GaIn5As6 (#157)
functional: DFT-HSE06
theoretical smallest direct gap: 0.480 eV